{"compound": "N on O's site in amorphous In-Ga-Zn oxide (In:Ga:Zn = 3:1:2)", "system": "at an O site originally bonded to Zn at 1.93 Å, Zn at 1.94 Å, In at 2.05 Å", "method": "DD-PBE0", "remark": "a learned potential made the glass; not checked against measurements, and a related check on crystals missed; a single hole may be bound too weakly; one site in one model", "donor ionization energy (+1/0) [eV]": 1.21, "charge-state transition level (0/-1) under the CBM [eV]": 0.61, "charge-state transition level (+1/0) referenced to the VBM [eV]": 1.77, "acceptor ionization energy (0/-1) [eV]": 2.37}
{"compound": "O_i in a-InGaZnO₄", "system": "avg. over sites", "method": "DD-PBE0", "remark": "a learned potential made the glass; not checked against measurements, and a related check on crystals missed", "charge-state transition level (0/-2) under the CBM [eV]": 1.42, "charge-state transition level (0/-2) referenced to the VBM [eV]": 2.02}
{"compound": "F on O's site in amorphous In-Ga oxide (In:Ga = 1:5)", "system": "at an O site originally bonded to Ga at 1.87 Å, Ga at 1.91 Å, Ga at 1.92 Å", "method": "HISS", "remark": "a learned potential made the glass; not checked against measurements; one site in one model; includes a lasting rearrangement of the glass", "charge-state transition level (+1/-1) under the CBM [eV]": -0.34}
{"compound": "F_O defect in a-In-Ga-Zn-O with a cation ratio of In:Ga:Zn = 5:1:3", "system": "parent site O, CN = 4: Zn (2.06 Å), In (2.09, 2.12, 2.46 Å)", "method": "r2SCAN", "remark": "a learned potential made the glass; not checked against measurements; one site in one model; in a larger cell the conduction band may take its electrons", "charge-state transition level (+1/-1) under the CBM [eV]": -0.99}
{"compound": "an O vacancy in amorphous Ga-Zn oxide (Ga:Zn = 1:2)", "system": "156-atom sample no. 2", "method": "HSE06 (relaxed in HSE06)", "remark": "a learned potential made the glass; not checked against measurements; the RPA puts such levels lower in energy; corrected for the glass's own relaxation", "energy separation EC − ET for the +2/0 transition between the lowest-energy sites of the two charge states [eV]": -0.13}
{"compound": "a-In-Zn-O (In:Zn = 1:5) containing an H_i defect", "system": "150-atom supercell, sample 1", "method": "HSE06 (relaxed in HSE06)", "remark": "a learned potential made the glass; not checked against measurements; the RPA puts such levels lower in energy", "E_CBM − ε(+1/-1) for the lowest-energy site at each q (hydride only at q = -1) [eV]": -0.99, "energy separation EC − ET for the +1/-1 transition between the lowest-energy sites of the two charge states [eV]": -0.68}
{"compound": "one N atom replacing one O atom in a-In₂O₃", "system": "4-fold O site, pre-defect In–O distances 2.12/2.12/2.18/2.25 Å", "method": "r2SCAN", "remark": "a learned potential made the glass; not checked against measurements, and a related check on crystals missed; a single hole may be bound too weakly; one site in one model", "donor ionization energy (+1/0) [eV]": 0.31, "charge-state transition level (0/-1) under the CBM [eV]": 0.72, "charge-state transition level (+1/0) referenced to the VBM [eV]": 0.75, "acceptor ionization energy (0/-1) [eV]": 0.33}
{"compound": "a-Ga-Zn-O (Ga:Zn = 1:5) containing an H_i defect", "system": "sample-averaged", "method": "HSE06", "remark": "a learned potential made the glass; not checked against measurements; the RPA puts such levels lower in energy; some of its traps are shallow in r2SCAN, and may ionise in a larger cell", "energy separation EC − ET for the +1/-1 transition between the lowest-energy sites of the two charge states [eV]": -0.45}
{"compound": "N_O defect in a-In-Ga-Zn-O with a cation ratio of In:Ga:Zn = 2:3:1", "system": "at an O site originally bonded to Ga at 1.86 Å, In at 2.05 Å, Ga at 2.23 Å", "method": "DD-PBE0", "remark": "a learned potential made the glass; not checked against measurements, and a related check on crystals missed; one site in one model; may include the glass's own relaxation", "charge-state transition level (+1/-1) under the CBM [eV]": 1.30, "charge-state transition level (+1/-1) referenced to the VBM [eV]": 2.45}
{"compound": "a-In-Ga-Zn-O (In:Ga:Zn = 5:1:6) containing an O_i defect", "system": "at a site where it rests at charge 0 as a peroxide ion, with O bonded to Ga at 1.88 Å, In at 2.37 Å, and O bonded to Zn at 2.01 Å, Zn at 2.12 Å, In at 2.36 Å", "method": "HISS", "remark": "a learned potential made the glass; not checked against measurements, and a related check on crystals missed; a single hole may be bound too weakly; one site in one model; includes a lasting rearrangement of the glass", "charge-state transition level (0/-1) under the CBM [eV]": 1.51, "charge-state transition level (-1/-2) under the CBM [eV]": 1.22, "acceptor ionization energy (0/-1) [eV]": 1.53, "charge-state transition level (-1/-2) referenced to the VBM [eV]": 1.82}
{"compound": "a-In-Zn-O (In:Zn = 1:2) containing an O_i defect", "system": "at a site where it rests at charge 0 as a peroxide ion, with O bonded to Zn at 1.97 Å, In at 2.09 Å, and O bonded to Zn at 2.06 Å, Zn at 2.12 Å, Zn at 2.18 Å", "method": "DD-PBE0", "remark": "a learned potential made the glass; not checked against measurements, and a related check on crystals missed; a single hole may be bound too weakly; one site in one model; a lower form of another sort isn't counted", "charge-state transition level (0/-1) under the CBM [eV]": 0.43, "charge-state transition level (-1/-2) under the CBM [eV]": 1.02, "acceptor ionization energy (0/-1) [eV]": 2.27, "charge-state transition level (-1/-2) referenced to the VBM [eV]": 1.68}
{"compound": "Cu on B's site in free-standing monolayer h-BN", "method": "rev-vdW-DF2", "remark": "the conduction band edge is a weakly bound state; such values missed their lab check", "charge-state transition level (0/-1) under the CBM [eV]": 2.02}